A surface W atom (bonded to 10 W, and to O of the adsorbate; 0.1 Å above the adsorbate-free surface's top heavy atom; one of 2 alike) beside intact adsorbed butanal on bare W(110) (coverage 0.88 per nm²) was studied in r2SCAN ΔSCF on r2SCAN+rVV10 geometries (remark: its lab check passed, but had no case like this), where its W 4f7/2 core-level binding energy relative to EF (calibrated against one experimental peak) equals 31.38 eV, its W 4f7/2 CLS relative to the substrate component equals -0.01 eV, its W 4f7/2 BE shift from the substrate line (initial-state part only) equals 0.17 eV and its core-hole screening contribution to the W 4f7/2 BE shift relative to the substrate signal equals -0.18 eV.